{"formula": "dissociative electron attachment to gas-phase CH3CO forming CH3⁻ and CO", "case": "parent molecule: acetyl radical", "xc": "ωB97M-V//ωB97X-D3(BJ)", "remark": "not checked against measurements", "thermochemical reaction threshold ΔE(0 K) [eV]": 0.40}